DFT results

ordered AgIn0.5Ga0.5Te2 in I-4, tetragonal by DFT-PBEsol (remark: without LO-TO splitting) -> ω_max(Γ) 194 cm^-1
CuInSnTe3Se in P1, triclinic by PBE0-1/3 (remark: without LO-TO splitting) -> ω_max(Γ) 222 cm^-1